formula & space group & case & functional & remark & result \\
\hline
substitutional hydrogen on an oxygen site, H_O, in amorphous indium gallium zinc oxide (In:Ga:Zn = 1:4:1) & - & - & HSE06 (relaxed in HSE06) & a learned potential made the glass; not checked against measurements & standard deviation over sites of the reaction energy per H for filling the vacancy from H$_2$ gas, charge state 0 empty and +1 filled, Fermi level at the CBM 0.38 eV; standard deviation over sites of the reaction energy per H for filling the vacancy from H$_2$ gas, charge state +2 empty and +1 filled, Fermi level at the CBM 0.41 eV \\
gas-phase reaction SiCl(CH3)3 + Si(NH2)(OSiH3)3 → Si(CH3)3(NHSi(OSiH3)3) + HCl & - & second reactant: a molecular model of an amino group on oxide; surface modeled: silicon oxynitride & ωB97X-D3(BJ) & - & Si-N distance (new bond, first product) 1.75 Å; first-product Mayer bond order for the newly created Si–N bond 1.01; Hirshfeld charge q(Si) at the first product's reaction site 0.43 e; r_H–Cl (new bond in product 2) 1.28 Å; second-product Mayer bond order for the newly created H–Cl bond 0.99 \\
monoclinic IGZO & P2/m, no. 10 & substitutional Li on the Zn site neighboring the H interstitial, Ga and Zn ordered in rows, charge +1, spin 1/2, about C1 symmetry, nucleus: H with 1 O at 0.99 Å and 1 Li at 1.82 Å, part of the defect, 3.1 Å from the atom with the most spin & r2SCAN on HSE06 geometries & - & A$_{iso}$(¹H) -0.18 MHz; axial component b of the ¹H hyperfine tensor (with A∥ = a + 2b) 1.52 MHz; Voronoi spin population of the atom -0.001 electrons \\
aqueous conversion of [In(C3H6NO3)(H2O)4]²⁺ (octahedral, singlet, ligand bound by 1 amine N and 1 carboxyl O, protonated at alcohol O) to [In(C3H7NO3)(OH)(H2O)4]²⁺ (octahedral, singlet, ligand bound by 1 carboxyl O, protonated at alcohol O and amine N) & - & balanced by liquid water; ligand, in any protonation state: L-serinate & LC-ωPBE-D3(BJ)/SMD//B3LYP-D4 with no outer waters & not checked against measurements & ΔG⦵ at 25 °C 17.5 kJ mol⁻¹ \\
MoHCp2 adsorbed on Mo(111) & - & - & RPBE//rev-vdW-DF2 & the same calculation in rev-vdW-DF2 missed its lab check; some starts fell apart, so it may be short-lived & energy of formation from Mo(s), CH$_4$(g) and H$_2$(g) 10.57 eV \\
the reaction cyclo[C(CHCH)CHCHCHCH]* + O* → cyclo[C(CHC)CHCHCHCH]* + OH* on Rh(111) & - & - & rev-vdW-DF2 & - & d(C–H) at the transition state for the bond being cleaved 1.43 Å; H-O separation at the saddle point for the nascent bond 1.27 Å; magnitude of the TS imaginary frequency with the slab atoms held fixed 1700 cm⁻¹; net Bader charge of the adsorbate at the transition state -1.00 e; zero-point vibrational energy correction to the forward reaction barrier -0.16 eV \\
the gas-phase dissociative ionization e⁻ + CH2BrI → CHBrI⁺ + H + 2 e⁻ & - & - & CCSD(T)//ωB97X-D3(BJ) & - & 0 K thermochemical threshold energy 12.00 eV \\
the gas-phase reaction BCl2(OiPr) → BCl2(OH) + propene & - & - & PBE0-D3(BJ) & not checked against measurements & 298 K reaction enthalpy 76.6 kJ mol⁻¹; reaction entropy at a temperature of 298 K and a pressure of 1 bar 173 J/(mol K) \\